{"formula": "Rh in place of one Zr atom 4.3 Å below the Si-terminated ZrSi2(021) surface", "case": "axes c < a < b", "xc": "BEEF-vdW on rescaled rev-vdW-DF2 geometries", "remark": "the same calculation in rev-vdW-DF2 missed its lab check on pure metals", "Rh_Zr defect formation energy with chemical potentials from solid Rh and solid Zr [eV]": 2.54, "segregation energy relative to the equivalent site 4.6 Å below the surface (negative if this site is favored) [eV]": 0.18}
{"formula": "Hf in place of one Si atom in the top plane of the Si/Ti-terminated C54-TiSi2(131) surface", "case": "axes a < b < c", "xc": "rev-vdW-DF2", "remark": "this method missed its lab check on pure metals", "Hf_Si defect formation energy with chemical potentials from solid Hf and solid Si [eV]": 1.15, "segregation energy relative to the equivalent site 4.6 Å below the surface (negative if this site is favored) [eV]": -0.05}
{"formula": "substitutional Ag at the Mo site 2.4 Å below the Si-terminated (10-11) surface of hexagonal MoSi2", "xc": "r2SCAN+rVV10 on rescaled rev-vdW-DF2 geometries", "remark": "the same calculation in rev-vdW-DF2 missed its lab check on pure metals; metastable, as a structure with a displaced host atom lies lower", "Ag_Mo defect formation energy with chemical potentials from solid Ag and solid Mo [eV]": 3.04, "segregation energy relative to the equivalent site 4.6 Å below the surface (negative if this site is favored) [eV]": -0.67}
{"formula": "one Rh atom filling a single Al vacancy 2.5 Å beneath the Al/Sc-terminated (111) facet of Al3Sc", "xc": "BEEF-vdW on rescaled rev-vdW-DF2 geometries", "remark": "the same calculation in rev-vdW-DF2 missed its lab check on pure metals", "Rh_Al defect formation energy with chemical potentials from solid Rh and solid Al [eV]": -0.80, "segregation energy relative to the equivalent site 4.9 Å below the surface (negative if this site is favored) [eV]": 0.13}